ordered Si0.5Ge0.5 in Cm / PBEsol / theoretical energy band gap: 0.39 eV [experimental value: Si0.5Ge0.5 (alloy, amorphous): optical gap = 1.45 eV (film, hydrogenated a-Si,Ge:H, about 50 at.% Ge, glow discharge, Tauc plot)]